Computed values

| Crystal | Case | Functional | Remark | log₁₀ of uptake rate on Si3N4 over SiO2 (lower limit, 150 °C) | log₁₀ of uptake rate on Si3N4 over SiO2 (lower limit, 250 °C) | log₁₀ of uptake rate on Si3N4 over SiO2 (lower limit, 350 °C) | log10 of the Si3N4/SiO2 uptake rate ratio, upper limit, at 150 °C | log10 of the Si3N4/SiO2 uptake rate ratio, upper limit, at 250 °C | log10 of the Si3N4/SiO2 uptake rate ratio, upper limit, at 350 °C |
|---|---|---|---|---|---|---|---|---|---|
| a-Si3N4 [4.3 NH2 + 4.3 NH per nm²] in comparison with a-SiO2 [4.1 OH per nm²] | initial uptake of (1,3-cyclohexadiene)(p-cymene)ruthenium with no inhibitor, precursor at 10 Pa | transition-state theory on ωB97M-V//r2SCAN+rVV10 (no better than guessing on published processes) | r2SCAN+rVV10 missed its lab check on sticking probabilities; first steps on ideal surfaces, not a film's selectivity; one patch of a glass that a learned potential made; the limits are for a further step that takes 1 s or no time; the slab has a lower form; this approach missed its lab check on selectivity; uptake on Si3N4 may be too low; uptake on SiO2 may be too low | -19.4 | -18.1 | -17.1 | -9.1 | -4.4 | -1.2 |